{"formula": "4H-SiC", "sg": "#186", "case": "biaxially strained by +1% in the (11-20) plane", "xc": "DFT-PBE", "energy relative to the unstrained structure [meV/atom]": 3.374, "half-trace of the in-plane stress tensor (compression negative) [GPa]": 5.190}
{"formula": "half-Heusler BiNiY", "case": "biaxially strained by +1.5% in the (001) plane", "xc": "DFT-PBE", "energy relative to the unstrained structure [meV/atom]": 5.398, "half-trace of the in-plane stress tensor (compression negative) [GPa]": 2.584}
{"formula": "thortveitite (Sc2Si2O7)", "sg": "C2/m", "case": "-1% biaxial strain in the (001) plane", "xc": "PET-OMAD-S (machine-learned potential)", "energy relative to the unstrained structure [meV/atom]": 1.580, "half-trace of the in-plane stress tensor (compression negative) [GPa]": -2.266}
{"formula": "Zn2SSe", "sg": "P-4m2", "case": "-1% biaxial strain in the (001) plane", "xc": "DFT-PBE", "energy relative to the unstrained structure [meV/atom]": 1.238, "half-trace of the in-plane stress tensor (compression negative) [GPa]": -0.841}
{"formula": "PbSi₄C₅", "sg": "#160", "case": "uniaxially strained by +1% along [0001]", "xc": "DFT-PBE", "energy relative to the unstrained structure [meV/atom]": 1.508, "uniaxial stress σ (positive in tension) [GPa]": 4.112}
{"formula": "Ti₃SeS₂", "sg": "#8", "case": "uniaxially strained by -0.8% along [100]", "xc": "DFT-PBEsol", "energy relative to the unstrained structure [meV/atom]": 0.919, "uniaxial stress σ (positive in tension) [GPa]": -2.469}
{"formula": "Zn₅Hg₂S₆Se", "sg": "#160", "case": "(0001) in-plane biaxial strain of -2.25%, no out-of-plane cell relaxation", "xc": "Stillinger-Weber (force field)", "energy relative to the unstrained structure [meV/atom]": 11.76, "half-trace of the in-plane stress tensor (compression negative) [GPa]": -3.924}
{"formula": "ordered Si₀.₂₅Ge₀.₇₅O₂", "sg": "#5", "case": "uniaxially strained by +2% along [100]", "xc": "CHGNet 0.3.0 (machine-learned potential)", "energy relative to the unstrained structure [meV/atom]": 0.680, "uniaxial stress σ (positive in tension) [GPa]": 0.743}
{"formula": "Sn3PO4F3", "sg": "R3", "case": "+1.6% uniaxial strain along [1-100]", "xc": "DFT-PBE", "energy relative to the unstrained structure [meV/atom]": -0.003, "uniaxial stress σ (positive in tension) [GPa]": 0.275}
{"formula": "skutterudite CoP₃", "case": "biaxially strained by +1.5% in the (111) plane", "xc": "PET-MAD-S 1.6 (machine-learned potential)", "energy relative to the unstrained structure [meV/atom]": 5.459, "half-trace of the in-plane stress tensor (compression negative) [GPa]": 4.019}
{"formula": "Se", "sg": "#152", "case": "biaxially strained by -1.5% in the (0001) plane", "xc": "PBE+D3(BJ)", "energy relative to the unstrained structure [meV/atom]": 1.112, "half-trace of the in-plane stress tensor (compression negative) [GPa]": -0.504}
{"formula": "MoSSe", "case": "sheet, biaxial in-plane strain ε = +1.5%", "xc": "SCAN", "energy relative to the unstrained structure [meV/atom]": 6.597, "mean in-plane 2D stress (positive = tensile) [N/m]": 2.211}
{"formula": "InAg", "sg": "#187", "case": "biaxially strained by -1% in the (11-20) plane", "xc": "DFT-PBE", "remark": "doubtful", "energy relative to the unstrained structure [meV/atom]": 0.784}
{"formula": "AuPd", "sg": "#166", "case": "biaxially strained by +0.75% in the (10-10) plane", "xc": "PET-MAD-S 1.6 (machine-learned potential)", "energy relative to the unstrained structure [meV/atom]": 0.761, "half-trace of the in-plane stress tensor (compression negative) [GPa]": 0.969}
{"formula": "FePO₃", "sg": "#160", "case": "biaxially strained by -0.5% in the (0001) plane", "xc": "PET-OMat-S (machine-learned potential)", "energy relative to the unstrained structure [meV/atom]": 0.467, "half-trace of the in-plane stress tensor (compression negative) [GPa]": -1.129}
{"formula": "W₂GaCuO₈", "sg": "#3", "case": "(001) in-plane biaxial strain of -4.5%, no out-of-plane cell relaxation", "xc": "DFT-PBE", "energy relative to the unstrained structure [meV/atom]": 56.02, "half-trace of the in-plane stress tensor (compression negative) [GPa]": -19.77}
{"formula": "Ni₂CoRuSi₈", "sg": "#99", "case": "biaxially strained by -4.5% in the (100) plane", "xc": "PET-OMat-S (machine-learned potential)", "energy relative to the unstrained structure [meV/atom]": 40.50, "half-trace of the in-plane stress tensor (compression negative) [GPa]": -11.52}
{"formula": "Cu2ZnSnS4", "sg": "I-4", "case": "-2.25% uniaxial strain along [001]", "xc": "DFT-PBE", "energy relative to the unstrained structure [meV/atom]": 1.625, "uniaxial stress σ (positive in tension) [GPa]": -1.086}
{"formula": "GaAlNP", "sg": "Pmm2", "case": "+1% uniaxial strain along [100]", "xc": "MACE-MPA-0 (machine-learned potential)", "energy relative to the unstrained structure [meV/atom]": 0.565, "uniaxial stress σ (positive in tension) [GPa]": 1.181}
{"formula": "Ta3Ti2WN6", "sg": "P3", "case": "+2.4% biaxial strain in the (0001) plane", "xc": "CHGNet 0.3.0 (machine-learned potential)", "energy relative to the unstrained structure [meV/atom]": 14.07, "half-trace of the in-plane stress tensor (compression negative) [GPa]": 6.074}
{"formula": "monoclinic ZrO₂", "case": "biaxially strained by +2.25% in the (001) plane", "xc": "DFT (LDA)", "energy relative to the unstrained structure [meV/atom]": 14.94, "half-trace of the in-plane stress tensor (compression negative) [GPa]": 9.141}
{"formula": "Mo2SSe3", "case": "sheet, -0.75% biaxial strain in its plane", "xc": "GFN1-xTB (tight binding)", "energy relative to the unstrained structure [meV/atom]": 1.109, "mean in-plane 2D stress (positive = tensile) [N/m]": -0.748}
{"formula": "CaPb3I8", "case": "sheet, +3% biaxial strain in its plane", "xc": "RPBE", "energy relative to the unstrained structure [meV/atom]": 6.469, "mean in-plane 2D stress (positive = tensile) [N/m]": 0.492}
{"formula": "Ni2H", "sg": "R-3m", "case": "+1% uniaxial strain along [0001]", "xc": "LAK", "remark": "doubtful", "energy relative to the unstrained structure [meV/atom]": 0.578, "uniaxial stress σ (positive in tension) [GPa]": 2.289}